Computed values

## cubic Al6 Ca4 O12 Po1 (space group I-43m)
r²SCAN shifted to the HSE06 gap results
long-wavelength refractive index: 1.75
high-frequency dielectric constant: 3.06
refractive index at 589 nm: 1.80
Abbe number: 20
energy at which direct absorption first reaches 1 per micrometre: 3.72 eV
theoretical onset–gap separation (E<sub>onset</sub> − E<sub>gap</sub>): 0.03 eV

## orthorhombic Ga6 Sc1 Zn1 (space group Cmmm)
r2SCAN results
density of states at the Fermi energy: 0.33 per eV per atom